DFT results

formula	case	functional	remark	aluminum-27 nuclear quadrupole coupling eQV_zz/h [MHz]	net unpaired spin inside the atomic Voronoi polyhedron [electrons]
w-AlN	Hf–Be defect pair (Hf_Al–Be_Al), charge -1, spin 1/2, about C1 symmetry, nucleus: Al with 4 N at 1.87 to 1.92 Å, 2.97 Å from the atom with the most spin	PBEsol on HSE06 geometries	-	2.64	0.081
corundum (Al₂O₃)	Cu–Mg defect pair (Cuᵢ–Mg_Al), charge -1, spin 1/2, about C3 symmetry, nucleus: Al with 3 O at 1.79 Å and 1 Cu at 2.12 Å, with the most spin	r2SCAN on HSE06 geometries	this charge is never the stable one	-16.1	0.271